Formula; Symmetry; Method; Result
Cu2HgSiS4; I-42m; r2SCAN meta-GGA; "3d orbital population per Cu atom (occupied states) 9.8; normalized first moment of the occupied Cu 3d projected density of states about the VBM -1.65 eV; 5d orbital population per Hg atom (occupied states) 10; normalized first moment of the occupied Hg 5d projected density of states about the VBM -7.27 eV; 3p orbital population per Si atom (occupied states) 2.2; 3p orbital population per S atom (occupied states) 4.8"
Zr2CuZn3; P6_3/mmc; r2SCAN meta-GGA; "4d orbital population per Zr atom (occupied states) 3.5; band center ε_4d − E_F of occupied Zr states -1.57 eV; 3d orbital population per Cu atom (occupied states) 9.7; band center ε_3d − E_F of occupied Cu states -3.17 eV; 3d orbital population per Zn atom (occupied states) 9.9; band center ε_3d − E_F of occupied Zn states -7.30 eV"
Ca3AgAu2; P4/mmm; r2SCAN meta-GGA; "4d orbital population per Ag atom (occupied states) 9.9; band center ε_4d − E_F of occupied Ag states -5.06 eV; 5d orbital population per Au atom (occupied states) 9.8; band center ε_5d − E_F of occupied Au states -4.75 eV"
Ba4Bi2S; C2/m; r2SCAN+rVV10; "3p orbital population per S atom (occupied states) 5.5; normalized first moment of the occupied S 3p projected density of states about the VBM -3.09 eV"
La8CoSn2; C2/m; r2SCAN meta-GGA; "5s orbital population per Sn atom (occupied states) 1.3; band center ε_5s − E_F of occupied Sn states -7.20 eV; 5p orbital population per Sn atom (occupied states) 2.8; band center ε_5p − E_F of occupied Sn states -1.98 eV"
Y2Rh3IrGa4; P-4m2; r2SCAN meta-GGA; "4s orbital population per Ga atom (occupied states) 1.1; band center ε_4s − E_F of occupied Ga states -7.14 eV; 4p orbital population per Ga atom (occupied states) 2.1; band center ε_4p − E_F of occupied Ga states -3.28 eV"
C32H30CoN2O10; P-1; r2SCAN+rVV10; "2p orbital population per C atom (occupied states) 2.6; normalized first moment of the occupied C 2p projected density of states about the VBM -5.85 eV; 2p orbital population per O atom (occupied states) 4.7; normalized first moment of the occupied O 2p projected density of states about the VBM -4.89 eV"
Gd4PdCd; F-43m; r2SCAN meta-GGA; "5d orbital population per Gd atom (occupied states) 2.2; band center ε_5d − E_F of occupied Gd states -1.50 eV; 4f orbital population per Gd atom (occupied states) 7.0; band center ε_4f − E_F of occupied Gd states -5.68 eV; 4d orbital population per Pd atom (occupied states) 9.2; band center ε_4d − E_F of occupied Pd states -3.80 eV"
AgCu4(PO4)3; C2/c; r2SCAN+U; "4d orbital population per Ag atom (occupied states) 10; normalized first moment of the occupied Ag 4d projected density of states about the VBM -1.00 eV; 3d orbital population per Cu atom (occupied states) 9.2; normalized first moment of the occupied Cu 3d projected density of states about the VBM -3.87 eV; 3p orbital population per P atom (occupied states) 1.1; normalized first moment of the occupied P 3p projected density of states about the VBM -6.00 eV"
Pd5ZnIn4; P4/mmm; r2SCAN meta-GGA; "5p orbital population per In atom (occupied states) 2.1; band center ε_5p − E_F of occupied In states -3.94 eV"
Sm3OsO7; Cmcm; r2SCAN meta-GGA; "5d orbital population per Sm atom (occupied states) 1.2; normalized first moment of the occupied Sm 5d projected density of states about the VBM -3.40 eV; 5d orbital population per Os atom (occupied states) 5.3; normalized first moment of the occupied Os 5d projected density of states about the VBM -4.27 eV; 2p orbital population per O atom (occupied states) 4.9; normalized first moment of the occupied O 2p projected density of states about the VBM -3.11 eV"
IrNb3(PO4)6; R3; r2SCAN meta-GGA; "2p orbital population per O atom (occupied states) 5.0; normalized first moment of the occupied O 2p projected density of states about the VBM -5.16 eV"
GdPSe3S; P-1; r2SCAN+rVV10; "5d orbital population per Gd atom (occupied states) 1.8; 4f orbital population per Gd atom (occupied states) 7.1; normalized first moment of the occupied Gd 4f projected density of states about the VBM -4.81 eV; 3p orbital population per P atom (occupied states) 2.9; 4p orbital population per Se atom (occupied states) 4.4; normalized first moment of the occupied Se 4p projected density of states about the VBM -2.18 eV"
C5H4ClNO2; P2_1/c; r2SCAN+rVV10; "2p orbital population per C atom (occupied states) 2.6; normalized first moment of the occupied C 2p projected density of states about the VBM -5.46 eV; 1s orbital population per H atom (occupied states) 0.6; normalized first moment of the occupied H 1s projected density of states about the VBM -7.00 eV; 2p orbital population per O atom (occupied states) 4.3; normalized first moment of the occupied O 2p projected density of states about the VBM -5.38 eV"
HfGa2Ge; I4/mmm; r2SCAN meta-GGA; "4s orbital population per Ge atom (occupied states) 1.3; band center ε_4s − E_F of occupied Ge states -8.99 eV; 4p orbital population per Ge atom (occupied states) 2.5; band center ε_4p − E_F of occupied Ge states -4.17 eV"
PtAsP; P21/c; r2SCAN meta-GGA; "3p orbital population per P atom (occupied states) 3.5; band center ε_3p − E_F of occupied P states -4.61 eV"
Mg8InGa2; C2/m; r2SCAN meta-GGA; "5s orbital population per In atom (occupied states) 1.7; band center ε_5s − E_F of occupied In states -5.88 eV; 5p orbital population per In atom (occupied states) 3.8; band center ε_5p − E_F of occupied In states -2.50 eV; 4s orbital population per Ga atom (occupied states) 1.7; band center ε_4s − E_F of occupied Ga states -6.54 eV"
La2Pt7Ga12; P-6; r2SCAN meta-GGA; "5d orbital population per La atom (occupied states) 2.1; band center ε_5d − E_F of occupied La states -3.06 eV; 4f orbital population per La atom (occupied states) 0.2; band center ε_4f − E_F of occupied La states -2.08 eV; 5d orbital population per Pt atom (occupied states) 8.9; band center ε_5d − E_F of occupied Pt states -4.04 eV"
PtRh3Se8; C2/m; r2SCAN+rVV10; "5d orbital population per Pt atom (occupied states) 8.4; band center ε_5d − E_F of occupied Pt states -3.87 eV; 4d orbital population per Rh atom (occupied states) 7.9; band center ε_4d − E_F of occupied Rh states -2.50 eV; 4p orbital population per Se atom (occupied states) 4.2; band center ε_4p − E_F of occupied Se states -3.31 eV"
AgPd2Te2; C2/m; r2SCAN meta-GGA; "4d orbital population per Ag atom (occupied states) 9.8; band center ε_4d − E_F of occupied Ag states -4.68 eV; 4d orbital population per Pd atom (occupied states) 9.3; band center ε_4d − E_F of occupied Pd states -3.06 eV; 5s orbital population per Te atom (occupied states) 1.8; band center ε_5s − E_F of occupied Te states -11.82 eV"
Y5AgSn3; P6_3/mcm; r2SCAN meta-GGA; "4d orbital population per Y atom (occupied states) 2.0; band center ε_4d − E_F of occupied Y states -1.92 eV; 4d orbital population per Ag atom (occupied states) 9.8; band center ε_4d − E_F of occupied Ag states -5.43 eV; 5s orbital population per Sn atom (occupied states) 1.4; band center ε_5s − E_F of occupied Sn states -7.52 eV"
CaHfTaIr2; I-4m2; r2SCAN meta-GGA; "5d orbital population per Hf atom (occupied states) 3.1; band center ε_5d − E_F of occupied Hf states -2.71 eV; 5d orbital population per Ta atom (occupied states) 4.0; band center ε_5d − E_F of occupied Ta states -2.58 eV; 5d orbital population per Ir atom (occupied states) 8.0; band center ε_5d − E_F of occupied Ir states -3.36 eV"
RbAuTe4; C2/c; r2SCAN+rVV10; "5p orbital population per Te atom (occupied states) 4.3; normalized first moment of the occupied Te 5p projected density of states about the VBM -2.39 eV"
Ba5SnBi2; Pnma; r2SCAN+rVV10; "5p orbital population per Ba atom (occupied states) 6.0; normalized first moment of the occupied Ba 5p projected density of states about the VBM -13.76 eV; 5s orbital population per Sn atom (occupied states) 1.7; normalized first moment of the occupied Sn 5s projected density of states about the VBM -5.96 eV; 5p orbital population per Sn atom (occupied states) 4.4; normalized first moment of the occupied Sn 5p projected density of states about the VBM -0.51 eV"